DFT results

[DFT-LDA] ordered AlTe0.5Se0.25S0.25 (Pm), +1% biaxial strain in the (100) plane, other dimensions held: conduction-band effective mass = 0.62 m₀
[GGA-PBE] GeNbAsO6 (P312): conduction-band effective mass = 0.61 m₀
[r²SCAN] GaVC2 (Cm), +4.5% biaxial strain in the (001) plane, other dimensions held: conduction-band effective mass = 1.22 m₀
[GGA-PBEsol] Sn3GeO8 (Immm), +1% biaxial strain in the (100) plane: conduction-band effective mass = 0.18 m₀
[PBEsol+D3(BJ)] GeSi2O6 (C222): conduction-band effective mass = 0.59 m₀
[r²SCAN+D3(BJ)] In6TeSe2S3 (Cm), -2.4% uniaxial strain along [100]: conduction-band effective mass = 0.14 m₀
[optB88-vdW] Ga2TiO5 (C2/c), +1.6% uniaxial strain along [010]: conduction-band effective mass = 1.18 m₀
[DFT-LDA] CaVAsO6 (Cm) (remark: doubtful): conduction-band effective mass = 4.34 m₀
[GGA-PBEsol] LuInGa2O6 (P-3m1), on the lattice of ScInGa2O6: conduction-band effective mass = 0.29 m₀
[GGA-PBE] ordered PbS0.25Se0.5Te0.25 (P3m1): conduction-band effective mass = 0.57 m₀
[AM05] MnZrO3 (R-3) (remark: doubtful): conduction-band effective mass = 2.44 m₀
[mBJ] ordered PbZr0.5Ti0.5O3 (R3m), +1% biaxial strain in the (0001) plane, other dimensions held: conduction-band effective mass = 1.79 m₀
[GGA-PBE] ordered Si0.5Ge0.5 (P2_1/m), +1.2% biaxial strain in the (001) plane: conduction-band effective mass = 0.14 m₀
[GGA-PBEsol] YGa2N3 (Immm): conduction-band effective mass = 0.10 m₀
[r²SCAN] wurtzite AlN (P63mc): conduction-band effective mass = 0.31 m₀
[r²SCAN] Cd3ZnSe4 (Pm), +0.8% uniaxial strain along [100]: conduction-band effective mass = 0.10 m₀